ferroelectric LiNbO$_3$(11$\bar{2}$0) slab (No. 161), 5.1 Å thick layer
functional: HSE06@PBE
calculated E$_{gap}$: 5.5 eV
measured: bulk LiNbO3 (R3c): optical gap = 3.7 eV (298 K)

In3P2As (I-4m2)
functional: HSE06
calculated E$_{gap}$: 1.0 eV